First-principles data

formula & system & method & result \\
\hline
first transition state in the aqueous cleavage of the Si-O bond of Si(OSiH3)2(CH3)-OSiH3 (a cluster model of a low-k organosilicate) by HF with H3O⁺ & 3 further explicit waters, etchant at 1 mol/L, its parts already together, associative path; at this point: Si-F forms and 2 H transfers & ωB97M-V/SMD//B3LYP-D4 & Si-O WBO (bond to leaving group) 0.54; intrinsic atomic orbital partial charge on the central silicon atom 1.78 e; IAO partial charge of the leaving oxygen atom -0.98 e; Si-F WBO (bond being formed) 0.26 \\
third transition state for Si–O bond cleavage in Si(OH)3-OSiH3 (SiO2 cluster model) by H3PO4 in water & 2 further explicit waters, etchant at 1 mol/L, associative path; at this point: Si-O breaks & ωB97M-V/SMD//B3LYP-D4 & Si-O WBO (bond to leaving group) 0.21; intrinsic atomic orbital partial charge on the central silicon atom 1.90 e; IAO partial charge of the leaving oxygen atom -0.87 e \\
second transition state in the aqueous cleavage of the Si-O bond of Si(OSiH3)2(CH3)-OSiH3 (a cluster model of a low-k organosilicate) by HF with H3O⁺ & 3 further explicit waters, etchant at 1 mol/L, its parts already together, associative path; at this point: H transfer & ωB97M-V/SMD//B3LYP-D4 & Si-O WBO (bond to leaving group) 0.44; intrinsic atomic orbital partial charge on the central silicon atom 1.79 e; IAO partial charge of the leaving oxygen atom -0.92 e \\
second transition state in the aqueous cleavage of the Si-O bond of SiF3-OAl(OH)2(H2O) (a cluster model of a silicate of Al) by water (helped by H3PO4) & 3 further explicit waters, etchant at 1 mol/L, associative path; at this point: Si-O forms and H transfer & ωB97M-V/SMD//B3LYP-D4 & Si-O WBO (bond to leaving group) 0.61; intrinsic atomic orbital partial charge on the central silicon atom 1.96 e; IAO partial charge of the leaving oxygen atom -0.97 e; Si-O WBO (bond being formed) 0.16 \\
first TS on the Si–O cleavage pathway for F⁻ attack on the SiGe model cluster Si(GeH3)3-OH in aqueous solution & 3 further explicit waters, etchant at 1 mol/L, associative path; at this point: Si-F forms & ωB97M-V/SMD//B3LYP-D4 & Si-O WBO (bond to leaving group) 0.75; intrinsic atomic orbital partial charge on the central silicon atom 0.78 e; IAO partial charge of the leaving oxygen atom -0.91 e; Si-F WBO (bond being formed) 0.19 \\
initial intermediate in aqueous-phase Si–O bond breaking by OH⁻ in the SiF3–OSi(OH)3 cluster model of SiO2 & 1 further explicit water, etchant at 1 mol/L, associative path; at this point: adduct & ωB97M-V/SMD//B3LYP-D4 & Si-O WBO (bond to leaving group) 0.67; intrinsic atomic orbital partial charge on the central silicon atom 2.00 e; IAO partial charge of the leaving oxygen atom -1.03 e \\